amorphous oxide of Ga and Zn in the atomic ratio 1:2, O atom (bonded to 1 Ga and 2 Zn; 2.92 Å from the defect) at an O vacancy holding two H (charge 0; as two H on metals; the missing O was bonded to 1 Ga and 3 Zn; nearest metals Zn at 2.0 Å, Ga at 2.2 Å, Zn at 2.3 Å, Zn at 2.3 Å and Ga at 3.3 Å) by DFT (r2SCAN) (remark: not checked against measurements; a learned potential made the glass; with the core hole its sign may differ) -> initial-state O 1s binding energy relative to the average for oxygen in the defect-free film -0.59 eV, O 1s binding energy shift in the initial-state approximation, relative to the same atom without the defect -0.03 eV
4H-SiC (P63mc), pair made of P replacing Si and Ti replacing Si (P_Si–Ti_Si), 4H polytype, charge 0, spin 1/2, on the quasi-cubic site of Si and the quasi-cubic site of Si, about C1 symmetry, nucleus: Ti with 4 C at 2.02 to 2.11 Å, part of the defect and with the most spin by hybrid DFT (HSE06) (remark: not checked against measurements) -> quadrupole coupling constant eQV_zz/h for titanium-47 29.9 MHz, electric field gradient asymmetry parameter 0.33
Ge dangling bond (backed by two Ge and one Si) with added SH near the interface of SiO2 on relaxed Si0.25Ge0.75(001), depth in Si0.25Ge0.75 = 0.5 Å, relative to interface 2 by hybrid DFT (HSE06) (remark: one site in one model; shallow levels aren't counted; a lower structure may be missing; its depth differs with its charge) -> stable charge state for EF from EV to EC in Si0.25Ge0.75 0.00 e
gaseous Ti(NEt2)4, name: tetrakis(diethylamido)titanium by ωB97M-V//ωB97X-D3(BJ) -> energy of the relaxed cation relative to the cation at the neutral geometry -0.58 eV
gallium arsenide (GaAs) (F-43m), ordered Si-for-As substitution (1 per 8 As sites), neutral Ga8As7Si supercell, space group F-43m, (111)[11-2] shear, all other stress components relaxed by DFT (PBEsol) (remark: not checked against measurements; earlier instabilities weren't tested) -> τ_ideal (true shear stress, first peak) 4.97 GPa, shear strain (engineering) at peak stress 29.8 %, relative change in ideal shear strength τ_max vs. the pure host -1.4 %
hydroxylated MgO(111) (13.1 bridging OH/nm²), C atom (bonded to 3 H and N; C-N 1.44 Å; one of 2 alike) of intact adsorbed Hf(NMe2)4, adsorption density 1.09 nm⁻² by r2SCAN+rVV10 -> smallest bonded C–H distance 1.09 angstrom, longest C–H bond length 1.10 angstrom, Δz above the uppermost heavy atom of the adsorbate-free surface 5.8 angstrom
pristine Co(0001), O atom (in C4O4W; bonded to C; one of 3 alike) of the adsorbed product of the step W(CO)5* → W(CO)4* + CO* (earlier: W(CO)6 dissociates at its bond to CO), adsorption density 1.19 nm⁻² by r2SCAN on r2SCAN+rVV10 geometries (remark: the product may have lower forms; a charge-transfer final state, so the main line may lie higher) -> atoms-in-molecules (AIM) charge on O with the core vacancy present and its charge counted -0.71 e, change in adsorbate Bader electron population from the ground state to the core-hole state (overestimates electron transfer) 0.91
elementary step Al(CH3)3* ⟶ Al(CH3)2* + CH3* on RuAl(100) (Al termination) precovered with 11.2 CO/nm², simulation cell of 1.07 nm² in the surface plane by rev-vdW-DF2 (remark: this method puts whole depositions too far uphill; it may split as it lands; the layer rearranges into a higher form than its reference, and a lower one may exist; an adsorbed state may be short-lived) -> ΔE_rxn (species adsorbed separately) 1.85 eV
rutile TiO2 (P42/mnm), Mn replacing Ti (Mn_Ti), charge 0, spin 3/2, about D2h symmetry, nucleus: Ti with 6 O at 1.92 to 2.00 Å, 3.56 Å from the atom with the most spin, mean of 4 alike by DD-PBE0 on HSE06 geometries -> net spin within the atom's Voronoi cell 0.006 electrons
a free-standing (001) film of 6 cation layers cut from polar orthorhombic (Pca21) HfO2, polar axis c, 1×2 cell, with 1 × (O²⁻ added on the positive face and O²⁻ taken off on the negative face) per 52 Å² cell by r2SCAN on r2SCAN+rVV10 geometries (remark: not checked against measurements; it may have no barrier to the lower form; only metastable) -> surface energy σ (mean of both faces) 2.06 J m-2, E − E(bulk monoclinic P21/c) 621.6 meV per cation, E_vac at the face with positive polarisation charge referenced to E_vac at the face with negative polarisation charge -0.52 eV
pristine InAs(110), N atom (in C2H6N; bonded to 2 C, and to In of the surface) of the adsorbed product of the step SiMe3(NMe2) → SiMe3* + NMe2*, adsorption density 0.64 nm⁻² by r2SCAN+rVV10 (remark: the product may have lower forms) -> smallest bonded N–C distance 1.44 angstrom, longest N–C bond length 1.45 angstrom, nitrogen–indium bond distance to the surface 2.08 angstrom, Δz above the uppermost heavy atom of the adsorbate-free surface 1.7 angstrom
substitutional Mg on Cu sites at the θ-CuAl2 (112)[1-10] symmetric tilt boundary, with 1.21 solute atoms per square nanometre by DFT (r2SCAN) (remark: not checked against measurements; may include another fault beside the boundary; a lower structure may exist) -> segregation energy from the same sort of site in bulk CuAl2 (negative if bound) at the most stable site -1.01 eV
polar o-HfO2 with 6.25% of the cations replaced by Sc and 1.56% of the O sites left vacant as compensation, +1% biaxially strained (001) film, disorder represented by a single Hf30Sc2O63 SQS, concerted polarization flip, polar and spacer layers exchanging roles by DFT (r2SCAN) (remark: not checked against measurements) -> barrier height for polarization switching 31.4 meV per formula unit, relative energy of the reversed state (initial state = 0, dopants not redistributed) 8.8 meV per formula unit, spontaneous polarisation along c, taken as half the switched charge 44.9 μC cm⁻²
gas-phase dissociative ionization e⁻ + Co(CO)2(NO)(NMe3) → Co(CO)2(NO) + NMe3⁺ + 2 e⁻ by ωB97M-V//ωB97X-D3(BJ) (remark: not checked against measurements; spin-contaminated) -> thermodynamic threshold energy at 0 K 8.82 eV
gadolinium- and fluorine-doped HfO2 in the nonpolar Pbcn o-phase (6.25% of cation sites and 3.12% of anion sites, respectively), fully relaxed, single Hf30Gd2O62F2 SQS by r2SCAN+rVV10 (remark: not checked against measurements; 4f levels left out) -> computed energy band gap (counting any defect levels) 5.35 eV
an adlayer of NH2 on Al-terminated NiAl(100), 1.0 nm² cell by RPBE//rev-vdW-DF2 (remark: not checked against measurements; at best metastable in rev-vdW-DF2; a forced packing, past saturation) -> mean formation energy per adsorbate at 14.1 per nm², against NH3(g) and H2(g) -0.08 eV